First-principles data

According to PET-OMAD-S (machine-learned potential), CN3Nb2Ti2 in #139 has a formation energy of -1.39 eV/atom.
At the PET-OMat-S (machine-learned potential) level, Co4Cu5Pt3 in #25 shows a formation energy of 0.04 eV/atom.
At the rev-vdW-DF2 level, NbS4W in #6 shows a formation energy of -1.17 eV/atom.
At the PBE+D3(BJ) level, Bi2SSb2Se4Te in #8 shows a formation energy of -0.31 eV/atom.
At the LDA level, HfN2Zr in #123 (remark: doubtful: it includes the strain energy of another functional's geometry) shows a formation energy of -2.41 eV/atom.
According to PBEsol, Sb2SeSn2Te4 in #8 has a formation energy of -0.18 eV/atom.
At the PBE+D3(BJ) level, a sheet of Sb2S3 in R-3m (1 layer) shows a formation energy of -0.29 eV/atom.
According to revPBE+D3(BJ), CdMg2O6Zn3 in #8 (remark: doubtful: it includes the strain energy of another functional's geometry) has a formation energy of -1.70 eV/atom.
When Co3Nb (phase not stated) is measured, the formation enthalpy is -14.1 kcal/mol (298 K). At the SevenNet-l3i5 (machine-learned potential) level, L12 Co3Nb shows a formation energy of -0.17 eV/atom.
At the r2SCAN level, Al3As5GaIn in #6 shows a formation energy of -0.53 eV/atom.
According to PBE, Re2S4Se3TeW2 in #6 (remark: doubtful: it includes the strain energy of another functional's geometry) has a formation energy of -0.37 eV/atom.
At the PBE level, Sc3Al2N5 in C2/m (remark: doubtful: it includes the strain energy of another functional's geometry) shows a formation energy of -1.61 eV/atom.